* Al1 Ga1 In2 O6 [R3], +2% (0001) biaxial strain: HSE06@PBE calculated direct gap Eg,dir 3.533 eV
* Ca2 F12 Ta1 Y1 [C222]: PBE0@PBE calculated direct gap Eg,dir 7.889 eV